First-principles data

[r2SCAN with HSE06 band edges] CuAlTeS (space group Cc), nickel-on-copper substitution: 0–0 transition energy for hole capture starting from charge state -1 = 1.72 eV, relaxation energy for hole capture in charge state -1 = 0.20 eV, mean phonon energy E_ph for capture of a hole by the -1 charge state = 28 meV, lower-bound Huang-Rhys factor for capture of a hole by the defect with charge -1 = 7.3, classical barrier for nonradiative hole capture in charge state -1 = 2.80 eV, luminescence band maximum for radiative capture of a hole by the defect with charge -1 = 1.52 eV
[r2SCAN with HSE06 band edges] Mg2InSbN4 (space group Pmn21), antimony vacancy (remark: further charges may be stable): (3+/2+) CTL above the VBM = 0.97 eV, (3+/2+) CTL below the CBM = 1.27 eV, (2+/+) CTL above the VBM = 1.29 eV, (2+/+) CTL below the CBM = 0.95 eV
[r2SCAN+rVV10] tin selenide (Sn5Se7) (space group C2/m), (001) slab, top layer Se, then Sn: workfunction = 4.9 eV
[r2SCAN meta-GGA] barium platinum arsenide (BaPtAs2) (space group Cmcm), (001) slab, top layer BaPtAs2, then BaPtAs2: surface energy σ = 0.6 J/m2
[r2SCAN with HSE06 band edges] moissanite-6H (silicon carbide), silicon interstitial, in the growth regime where the defect forms most readily (remark: further charges may be stable): defect formation energy of the +4 charge state for E_F at the valence band edge = 2.38 eV, defect formation energy of the +3 charge state for E_F at the valence band edge = 4.01 eV, defect formation energy of the +2 charge state for E_F at the valence band edge = 4.88 eV, defect formation energy of the +1 charge state for E_F at the valence band edge = 7.37 eV, defect formation energy of the 0 charge state for E_F at the valence band edge = 9.87 eV
[r2SCAN meta-GGA] CrB-type nickel monoboride, dilute Si impurity (remark: it replaces B; with a chemical potential of 0.0 eV for the replaced atom): solution energy relative to the elemental solute = 1.51 eV
[r2SCAN meta-GGA] BiTiSbO6 (space group P-31c), (10-10) surface, ending in half a plane of Bi2O4 over TiSb: surface energy σ = 1.1 J/m2
[HSE06 hybrid DFT] zinc-blende gallium(III) arsenide (space group F-43m), complex of a nitrogen-on-arsenic substitution and a tellurium-on-arsenic substitution (remark: the host may rearrange around N_As–Te_As(-1); at or just beyond a band edge in HSE06): (+/-) CTL above the VBM = 1.35 eV, (+/-) CTL below the CBM = 0.00 eV
[HSE06 hybrid DFT] diamond (carbon), lattice vacancy (remark: shallow levels aren't counted): highest stable charge state = 2 e, minimum stable defect charge q = -2 e
[r2SCAN meta-GGA] Cr1.5Fe1.5C (space group Pnma), random solid solution: E_f = 0.2 eV atom⁻¹
[r2SCAN with HSE06 band edges] luzonite-type InGa3P4 (space group P-43m), Mg on Ga's site, in the growth that favours it most: defect formation energy of the 0 charge state for E_F at the valence band edge = 1.24 eV, defect formation energy of the -1 charge state for E_F at the valence band edge = 1.29 eV
[r2SCAN+rVV10 with HSE06 band edges] 2H-MoTe2 (space group P63/mmc), Nb on Mo's site: (0/-) CTL above the VBM = 0.08 eV, (0/-) CTL below the CBM = 1.11 eV